First-principles data

GGA-PBEsol predicts that rhombohedral LaBi4AgS8 (R3m, #160) has a minimum optical phonon frequency ω_min at the Γ point (imaginary modes negative) of 33.47 cm^-1, an average high-frequency dielectric constant of 9.081 and a long-wavelength refractive index n_∞ averaged over polarisation directions of 3.014.
HSE06 gives rhombohedral RuCuBi2O6 (R3, #146) (remark: not the ground state; doubtful) a cell volume per atom of 13.6 Å³ per atom.